First-principles data

thenardite (Na<sub>2</sub>SO<sub>4</sub>), (010) facet, 7.3 Å film by HSE03 → theoretical min. direct gap 5.613 eV
PbGeS<sub>3</sub> (P2<sub>1</sub>/c) by HSE06@PBE → theoretical min. direct gap 2.684 eV [experiment: band gap 2.4 eV (monoclinic)]